## Pb2LaNbO6 (Pmm2, No. 25)
DFT (LDA) results
volume: 16.5 Å³/atom